Calculated properties

compound & symmetry & case & theory & remark & energy relative to the Cm ordering with 37% unlike pairs [meV per atom] \\
\hline
Fr5BrClI3 & P1 & P1 order with 40% unlike pairs & r²SCAN & - & 0.066 \\
InAl2B2As5 & P1 & P1 order with 63% unlike pairs & MS-PBEl & doubtful: it includes the strain energy of another functional's geometry & -21.86 \\